DFT results

Calculations on a neutral Ta vacancy (next to 3 Al, 3 Fe, 9 Mn and 1 Ta) in Ta3Mn7FeAl in P3m1 (36-atom cell) with PBEsol+DMFT yield a largest local d moment surviving at long times in the paramagnet of 0.909 μB and a maximum equal-time d-shell moment of 2.250 μB. Calculations on the (100) facet of Sr3Cu2Ga7 in C2/m (film 13.7 angstroms in thickness) with r²SCAN yield a mean nearest-neighbour (NN) spacing of 2.701 Å, a distance between the top and bottom atomic planes of the slab of 12.46 Å and a minimum distance between any two atoms of 2.420 Å.